First-principles data

According to PBEsol, AlGa2InO6 (C2/c) has a ρ_calc of 5.67 g/cm³.
At the r²SCAN level, SnDy3C (Pm-3m) shows a ρ_calc of 8.88 g/cm³, an E_hull (compound itself excluded from the hull) of -113 meV atom⁻¹ and an electronic density of states at the Fermi level N(EF) of 0.40 per eV per atom.
At the r²SCAN level, Pd2AsTe (P21/c) shows a transport spin polarization (negative if minority spins dominate) of 0.00 %, a minimum plasma energy ħω_p over all directions of 2.48 eV, a maximum directional plasma frequency ωp,max of 4.06 eV, a ρλ figure of merit of 20.3 10⁻¹⁶ Ω m², a ρ × λ (best axis) of 13.9 10⁻¹⁶ Ω m² and a ρλ along the worst axis of 30.7 10⁻¹⁶ Ω m².
At the r2SCAN+D4 level, Sb8S3 (R-3m) shows a shear modulus G of 21 GPa and an elastic modulus of 53 GPa.
According to r²SCAN, Li3ZnNb4O12 (P1) has a ρ_calc of 5.02 g/cm³, an E_hull (compound itself excluded from the hull) of 42 meV atom⁻¹, a cohesion energy of 5.95 eV per atom and an electronic density of states at the Fermi level N(EF) of 0.27 per eV per atom.
At the HSE06 level, AlMg2AgTe4 (I-42m) shows an aa component of the lattice thermal conductivity tensor at room temperature (phonon Boltzmann equation, DFT-HSE06) of 2.96 W m⁻¹ K⁻¹, a lattice thermal conductivity κb at room temperature from HSE06 BTE calculations of 2.96 W m⁻¹ K⁻¹, a lattice thermal conductivity along the c axis at room temperature (BTE, HSE06) of 3.13 W m⁻¹ K⁻¹, a Λ50 at room temperature (phonon BTE, HSE06) of 105.8 nm, a HSE06-BTE average κ_lat at room temperature with no isotope scattering of 3.05 W m⁻¹ K⁻¹ and a fractional four-phonon scattering rate Γ4/Γ_tot of heat-carrying phonons at room temperature from the HSE06 Boltzmann transport equation (BTE) of 21.9 %.
According to r²SCAN, the (10-10) surface plane of AlMoSi (P3_212) has a surface energy of 2.23 J/m2.
At the PBEsol level, Sn2Ni (Fm-3m) shows a formation enthalpy of -0.22 eV per atom.
According to r²SCAN, MnHfGe (P-62m) has a formation enthalpy of -0.63 eV per atom.
At the r2SCAN+rVV10 level, WSeS (Pnma) shows a bulk modulus K of 54 GPa.
At the r2SCAN+U level, the (100) surface plane of SnNiF4 (C2/c) shows a surface energy of 0.15 J/m2.
At the r2SCAN+rVV10 level, Sn2Cd2Sb3As (C2) shows an average volume per atom of 32.7 Å^3/atom.
At the r²SCAN level, the (101) surface plane of Zn2HgMg2Se5 (C2) shows a surface energy of 0.42 J/m2.
At the r²SCAN level, SnMn3C (Pm-3m) shows a ρ_calc of 7.17 g/cm³, an E_hull (compound itself excluded from the hull) of -27 meV atom⁻¹, a cohesion energy of 4.21 eV per atom and an electronic density of states at the Fermi level N(EF) of 0.77 per eV per atom.
At the r²SCAN level, trirutile Ta2CrO6 (P4_2/mnm) shows a net spin moment of 0.00 μB per atom.
According to r2SCAN+rVV10, SnTm2Te (R-3m) (temperature: 300) has a relative weight of four-phonon processes in the scattering of heat-conducting phonons at room temperature (r2SCAN Boltzmann transport) of 11.0 %, a phonon mean free path at 50% cumulative lattice thermal conductivity at room temperature (BTE, r2SCAN) of 32.8 nm and a ΔκL/κL from natural to isotopically pure composition (r2SCAN+vdW, 300 K) of 1.35 %.